Calculated properties

Calculations on Pt3Nb [Pmmn] ((100) in-plane biaxial strain of -0.5%) with WC yield a density of electronic states g(E) within roughly 0.2 eV on either side of the Fermi level of 0.601 states/eV per atom.